Calculated properties

With PBEsol+D3(BJ), we obtain for SnS2 (I-42d) a direction-averaged hole mass m_h (harmonic mean) of 0.683 mₑ. With DFT (r2SCAN), we obtain for CaO2 (calcium dioxide) (I4/mmm, #139) (remark: doubtful: two programs disagree under PBEsol) a direction-averaged hole mass m_h (harmonic mean) of 2.003 mₑ. With DFT (r2SCAN), we obtain for ordered RbZnAs0.5P0.5 (P-3m1, #164) (periodic 2/2 multilayer) a direction-averaged hole mass m_h (harmonic mean) of 0.165 mₑ, a G_VRH of 26.73 GPa, a Young's modulus (Voigt–Reuss–Hill average) of 64.98 GPa, a ν_VRH of 0.215, an isotropic aggregate V_P of 4.210 km s⁻¹ and a transverse sound velocity v_t of the polycrystalline aggregate of 2.536 km s⁻¹. Calculations on cesium gold selenide (CsAuSe2) (P4/mbm, #127) with MS1 (remark: doubtful) yield a direction-averaged hole mass m_h (harmonic mean) of 1.226 mₑ. Calculations on ordered NaCuBr0.5Cl0.5I (P3m1, #156) (periodic 2/2 multilayer) with hybrid DFT (HSE06) yield a direction-averaged hole mass m_h (harmonic mean) of 0.702 mₑ. Calculations on Pd2TeSeS2 (P21) (2 + 2 superlattice) with DFT-PBEsol yield a direction-averaged hole mass m_h (harmonic mean) of 1.004 mₑ. Calculations on Rb2Pb2AsBi (P3m1, #156) with vdW-DF yield a direction-averaged hole mass m_h (harmonic mean) of 0.288 mₑ. Calculations on ordered Na0.5Li0.5TaO3 (R3, #146) (periodic 1/1 multilayer) with SCAN yield a direction-averaged hole mass m_h (harmonic mean) of 2.530 mₑ. With HLE16, we obtain for ordered Mg0.5Zn0.25Cd0.25S0.25Se0.75 (Cm, #8) (periodic 2/2 multilayer) a direction-averaged hole mass m_h (harmonic mean) of 0.750 mₑ. With DFT-PBEsol, we obtain for calcium lead phosphide (CaPbP2) (I-42d, #122) (remark: doubtful: it relaxed to a cell whose proportions differ from the given one's by over 8%) a direction-averaged hole mass m_h (harmonic mean) of 0.357 mₑ. With GLLB-SC, we obtain for ordered Sn0.5Ge0.5S2 (I-4, #82) (periodic 1/1 multilayer) a direction-averaged hole mass m_h (harmonic mean) of 0.748 mₑ. With DFT (r2SCAN), we obtain for cesium zinc phosphide (CsZnP) (P63/mmc, #194) a direction-averaged hole mass m_h (harmonic mean) of 0.222 mₑ, a G_VRH of 26.90 GPa, a Young's modulus (Voigt–Reuss–Hill average) of 65.60 GPa, a single-crystal elastic constant C11 of 101.4 GPa, a single-crystal elastic constant C12 of 27.53 GPa and a single-crystal elastic constant C13 of 9.38 GPa.